Computed values

- (010) monoclinic LiCa2Mg12Ni4AlO20 surface [Cm]: band alignment (HSE06, as a correction to r2SCAN+U+rVV10) (remark: from the mean of two faces 0.8 eV apart) HSE06 conduction-band discontinuity ΔE_C at the lowest-energy face with respect to silicon 3.69 eV, HSE06 hole injection barrier from silicon at the most stable surface 0.02 eV, HSE06 carrier barrier min(ΔE_c, ΔE_v) from Si 0.02 eV